{"compound": "Cu4Ti2Sc(101) slab", "space_group": "I4/mmm", "system": "top layer a half layer of Sc, then Cu", "method": "r2SCAN", "outer atoms move out from slab middle (Sc) [Å]": 0.01}